Calculated properties

Compound, Symmetry, Case, Functional, Heat of solution of Na on Ge's site [eV], Heat of solution of Na on Ge's site at saturation [eV], Change of volume by one atom of Na on Ge's site [Å³], Binding energy of Na on Ge's site with a vacancy [eV]
ε1-Cu3Ge, Pmmn, single sodium impurity atom, DFT-r2SCAN, 1.20, 1.62, 3.9, 0.19